With DFT-r2SCAN, we obtain for tetragonal Zr₆WPt (I4/mmm, no. 139) (at 1.5 GPa) a frequency of the lowest Γ-point optical mode (negative values denote imaginary frequencies) of 100.9 1/cm.
Calculations on orthorhombic Sc₃CoPd₂Ag₃Zn₃ (Imm2, no. 44) with HSE12s yield a theoretical band gap of 0.0 eV.
Calculations on tetragonal Al₈Ga (I4/mmm, no. 139) with DFT-PBEsol yield an E_form of 0.0 eV/atom.
Calculations on triclinic Te₂O₃F₂ (P1̄, no. 2) (+1% biaxial strain in the (001) plane) with rVV10 yield a strain energy Es of 0.712 meV atom⁻¹ and an average of the two in-plane principal stresses (tension taken as positive) of 0.764 GPa.
Calculations on tetragonal FePdP (P4/nmm, no. 129) with DFT-r2SCAN yield a frequency of the lowest Γ-point optical mode (negative values denote imaginary frequencies) of 64.03 1/cm.
With DFT-HSE06, we obtain for tetragonal Y₄AsS₃ (I4/mmm, no. 139) (remark: without LO-TO splitting) a maximum zone-center phonon frequency (no LO-TO splitting) of 283 1/cm.
Calculations on trigonal CaScCu₂Pb₂ (P3̄m1, no. 164) with DFT-r2SCAN yield an average DOS within approximately ±0.2 eV of the Fermi level of 0.409 states/eV per atom.
Calculations on tetragonal NbV₂Au₃ (P4/mmm, no. 123) (on the lattice of NbV2Rh3) with DFT-r2SCAN yield an average DOS within approximately ±0.2 eV of the Fermi level of 0.826 states/eV per atom, an orientationally averaged unscreened plasma frequency of 5.840 eV, a free-carrier plasma energy in the ab plane of 6.432 eV, a c-axis unscreened plasma energy of 4.424 eV, a directionally averaged resistivity–mean free path product of 7.809 10⁻¹⁶ Ω m² and a product of resistivity and electron mean free path in the ab plane of 6.228 10⁻¹⁶ Ω m².
With WC, we obtain for HfZrSi2O8 (I-4) (+2.4% biaxial strain in the (001) plane) a theoretical minimum direct band gap of 4.107 eV.
Calculations on trigonal Ge₂NiF₆ (P3̄, no. 147) with DFT (LDA) yield a largest atomic spin magnetic moment of 1.619 μB.
Calculations on orthorhombic Mo₃B₄ (Immm, no. 71) with DFT-HSE06 yield a theoretical band gap of 0.0 eV.
Calculations on cubic La₃CoSn (Pm3̄m, no. 221) (+0.8% biaxial strain in the (111) plane) with SevenNet-l3i5 (machine-learned potential) yield a strain energy Es of 0.666 meV atom⁻¹ and an average of the two in-plane principal stresses (tension taken as positive) of 0.429 GPa.
With revTPSS, we obtain for hexagonal Hf₂OS (P6₃/mmc, no. 194) an E_form of -1.8 eV/atom.
Calculations on rhombohedral MoHf₂S₆ (R3̄, no. 148) with rVV10 yield an elastic stiffness coefficient c13 of 14.48 GPa, an elastic stiffness coefficient c33 of 47.77 GPa, an elastic stiffness coefficient c44 of 12.43 GPa, a largest atomic spin magnetic moment of 1.387 μB and a Hill-averaged Poisson ratio of 0.239.
With DFT-r2SCAN, we obtain for trigonal BaCa₂Mg₆Sb₆ (P3̄1m, no. 162) a harmonic mean of the directional hole effective masses of 0.259 m0, a maximum zone-centre phonon frequency ω_max of the modelled cell of 259.0 1/cm and an energy of mixing ΔE_mix (reference states: CaMg₂Sb₂ and BaMg₂Sb₂, both in space group P3̄m1) of 16.19 meV atom⁻¹.
With DFT-r2SCAN, we obtain for hexagonal Nb₄Cu₃ (P6/mmm, no. 191) an average DOS within approximately ±0.2 eV of the Fermi level of 0.862 states/eV per atom.